DFT results

[MS-B86bl] 4H-SiC in P6₃mc, initial space group P63mc, form 2: relative energy E_rel (reference: R3m structure) = -0.22 meV atom⁻¹
[r²SCAN+rVV10] CaInI₃ in Cmcm: relative energy E_rel (reference: R3m structure) = -92.26 meV atom⁻¹